First-principles data

[PBEsol on HSE06 geometries] monoclinic HfO2 (P21/c), S on O's site next to a vacancy of O, charge -1, spin 1/2, on the O site with 3 Hf at a mean 2.08 Å and the O site with 3 Hf at a mean 2.08 Å, about C1 symmetry, nucleus: Hf with 5 O at 2.12 to 2.37 Å and 1 S at 2.37 Å, with the most spin (remark: hardly checked against measurements for such a metal; this charge is never the stable one; the orbital term is left out, and may be large; the isotropic part lacks core polarization): ¹⁷⁷Hf Fermi contact hyperfine interaction = 13.9 MHz, ¹⁷⁷Hf anisotropic hyperfine parameter b (A∥ = a + 2b) = -6.75 MHz
[DD-PBE0 on HSE06 geometries] ordered Hf0.5Zr0.5O2 (#7), scandium atom occupying a hafnium lattice site adjacent to an aluminum atom occupying a zirconium lattice site (Sc(Hf)–Al(Zr)), polar orthorhombic phase, Hf and Zr in alternate (001) planes, charge -1, spin 1/2, about C1 symmetry, nucleus: Hf with 7 O at 2.02 to 2.28 Å, 3.22 Å from the atom with the most spin (remark: this charge is never the stable one; the isotropic part lacks core polarization): ¹⁷⁷Hf Fermi contact hyperfine interaction = -2.23 MHz, ¹⁷⁷Hf anisotropic hyperfine parameter b (A∥ = a + 2b) = 0.06 MHz
[HSE06] hafnon (hafnium silicate), hafnium vacancy adjacent to a phosphorus atom occupying a silicon lattice site (V(Hf)–P(Si)), charge 0, spin 1/2, about C1 symmetry, nucleus: Hf with 8 O at 2.10 to 2.27 Å, 4.55 Å from the atom with the most spin (remark: this charge is never the stable one; the isotropic part lacks core polarization): ¹⁷⁷Hf Fermi contact hyperfine interaction = -1.41 MHz, ¹⁷⁷Hf anisotropic hyperfine parameter b (A∥ = a + 2b) = -0.05 MHz